First-principles data

The band of the bend of OH bonded to Si (the lower in wavenumber of 2 such; 2 modes per cell) at the reacting site before the step Al-O-H* + HfCl4 → Al-O-HfCl3* + HCl (earlier: AlMe3 monomer binds at O-H and loses Me as CH4, then H2O replaces the grafted group's Me with OH, releasing CH4 (twice)) on α-cristobalite SiO2(101) with 4.9 single silanols per nm² (1.6 nm² cell) was studied in r2SCAN+rVV10 (remark: such values missed their lab check in r2SCAN+rVV10; less sure, as it couples to atoms that were held), where its harmonic wavenumber of the band's lowest mode equals 841 cm-1, its harmonic wavenumber of the band's highest mode equals 875 cm-1, its harmonic wavenumber (as seen by a field normal to the surface) equals 863 cm-1 and its harmonic wavenumber (as seen by a field parallel to the surface) equals 846 cm-1.